Task: estimate the PBEsol result for tetragonal GaAlMnTi [I4/mmm, tetragonal].
Answer: near-Fermi-level density of states (DOS, window half-width ≈ 0.4 eV) 0.700 states/eV per atom, spin polarization ratio near the Fermi energy -10.80 %, GH 77.54 GPa, isotropic Young's modulus in the Voigt–Reuss–Hill (VRH) scheme 194.7 GPa, maximum zone-centre vibrational frequency of the computational cell 333.8 cm^-1 and highest spin moment of any atom 2.353 Bohr magnetons

Task: estimate the BEEF-vdW result for triclinic WPbS4 [P1, triclinic].
Answer: near-Fermi-level density of states (DOS, window half-width ≈ 0.4 eV) 0.505 states/eV per atom